DFT results

* bare Si(100), with buckled dimers (p(2×2)), surface Si atom (bonded to 3 Si, and to Ti of the adsorbate; 0.1 Å below the adsorbate-free surface's top heavy atom; one of 2 alike) beside intact adsorbed Ti(OMe)4, coverage 0.85 per nm²: r2SCAN+rVV10 shortest Si-Si bond distance 2.35 Å, length of the longest silicon–silicon bond 2.38 Å, d(Si–Ti_ads) 3.08 Å